Computed values

r2SCAN+SOC predicts that the (110) facet of RhPd₈ in #139 (slab thickness = 11.6 Å) has a work function of 5.05 eV.
r2SCAN+SOC predicts that the (11-20) facet of YbPt₂B in #180 (slab thickness = 6.2 Å) has a work function of 3.92 eV.